First-principles data

formula  space group  system  method  shear modulus μ [GPa]  Young modulus [GPa]
YF3  Pm-3m  -  DFT (r2SCAN)  30  80
NdNiSiN  P4/nmm  -  DFT-PBEsol  78  201
FeB-type ZrGe  -  -  r2SCAN+rVV10  78  196
Sr2Mg2Sb3  C2/m  -  r2SCAN+rVV10  26  64
MnSn2O6  P4_2/mnm  -  r2SCAN+U  107  275
MnP-type MoAs  -  -  DFT (r2SCAN)  87  224
Li2ThN2  P-3  non-spin-polarized  DFT (r2SCAN)  67.8  171
Ni3GaTe2  P6_3/mmc  -  r2SCAN+rVV10  29  75
Pd6Ag3Sb  C2/m  -  DFT (r2SCAN)  39  109
L12 TiPd3  Pm-3m  -  DFT (r2SCAN)  93  241
SrGaSbO5  P-1  -  DFT (r2SCAN)  50  129
NdBrF2  R-3m  -  r2SCAN+rVV10  22  56
maricite-type AgMnVO4  -  -  r2SCAN+U  35  95
BaP8  P-1  -  DFT (r2SCAN)  29  70
Ag2MgSiS4  Pc  -  r2SCAN+rVV10  16  44
Nd2Mg7  R-3m  -  r2SCAN+rVV10  21  54
Nb3N2  R-3c  -  r2SCAN+rVV10  133  345
ordered GdI0.5Cl2.5  Amm2  -  DFT (r2SCAN)  9  24
LiZn2F5  C2/c  -  DFT (r2SCAN)  28  74
TiCoGa5  P4/mmm  -  DFT (r2SCAN)  60  155
ScGaO3  C2/m  -  DFT-PBEsol  65  171
Li2BiNi3O8  R-3  -  r2SCAN+U  60  152
ZrCuSn  Pnma  -  DFT (r2SCAN)  57  147
rock-salt MgS  Fm-3m  -  DFT (r2SCAN)  58  139